First-principles data

At the r²SCAN level, Y8As3PSe4 in R-3m shows a B_0 of 82 GPa.